Task: estimate the DFT-r2SCAN result for the (112) surface plane of AlCo₂Sc₂ in Immm.
Answer: work function 3.89 eV

Q: What does DFT-r2SCAN give for the (010) surface of Ca2ZnBi2 in Cmc21?
A: The adsorption energy of whole H2 in r2SCAN is -0.12 eV.

Task: estimate the the study of a defect (r2SCAN, against HSE06's band edges) result for the Naᵢ defect in B-type lutetium(III) oxide.
Answer: defect's formation energy in mid-gap, under the growth that favours it 0.92 eV and mid-gap cost of interstitial Na from its element 0.92 eV

Task: estimate the DFT-PBEsol result for a dilute Pb solute in Zr8C3N4 in C2/m.
Answer: heat of solution of Pb 5.35 eV, heat of solution of Pb at saturation 5.83 eV and change of volume by one atom of Pb 7.2 Å³

Task: estimate the DFT-r2SCAN result for Mo₂Hf₂C₃ in R-3m (rich: C).
Answer: surface energy of the lowest termination of the easiest face at the C-rich limit 1.69 J/m² and work function of the lowest termination of the easiest face at the C-rich limit 3.78 eV

Q: What does DFT (LDA) give for Zr₂CTe in P6₃/mmc?
A: The shear modulus is 104 GPa and the Young's modulus is 256 GPa.

Q: What does HSEsol give for Al₈In₈Ag₁₆Se₃₁S in P1?
A: The formation energy is -0.64 eV per atom.

Q: What does DFT-r2SCAN give for Ba₆Ga₂O₁₀ in I4/m?
A: The density is 5.79 g/cm³, the energy above competing phases is 28 meV/atom and the cohesive energy is 5.10 eV/atom.